Calculated properties

At the r²SCAN+rVV10 level, an unsupported (111) nanosheet comprising 5 cationic layers of orthorhombic Pca21-Hf0.5Zr0.5O2 (polar axis c, Hf and Zr in alternate planes, with 1 × (O replaced by 2 Cl) on each face per 45 Å² cell) (remark: not checked against measurements; it may have no barrier to the lower form; only metastable) shows an avg. O bond length (O CN = 4, positive polar face) of 2.22 angstrom and an average net atomic charge (Bader) of oxygen with 4 cation neighbors at the polarization's positive face of -1.36 e.

According to r²SCAN+rVV10, an unsupported (111) nanosheet comprising 5 cationic layers of orthorhombic Pca21-ZrO2 (polar axis c, with 1 × (NH2⁻ added on the positive face and H⁺ added on the negative face) per 46 Å² cell) (remark: not checked against measurements) has an avg. O bond length (O CN = 4, positive polar face) of 2.20 angstrom and an average net atomic charge (Bader) of oxygen with 4 cation neighbors at the polarization's positive face of -1.35 e.

According to r²SCAN+rVV10, an unsupported (111) nanosheet comprising 8 cationic layers of orthorhombic Pca21-HfO2 (polar axis c, with 1 × (F⁻ added on the positive face and O replaced by F on the negative face) per 45 Å² cell) (remark: not checked against measurements) has an avg. O bond length (O CN = 4, positive polar face) of 2.17 angstrom and an average net atomic charge (Bader) of oxygen with 4 cation neighbors at the polarization's positive face of -1.35 e.